DFT results

r²SCAN gives an O atom (bonded to 2 In, 1 Ga and 1 Zn at 1.94 to 2.36 Å) in amorphous InGaZnO4 (cooled at 270 K/ps) (defect-free, quenched sample 5) (remark: such values missed their lab check; a learned potential made the glass) a ¹⁷O C_Q of 1.59 MHz and a η (EFG) of 0.81.